Within r2SCAN, ordered W0.5Mo0.5N (space group P-6m2) is found to have an E_form of -0.30 eV/atom.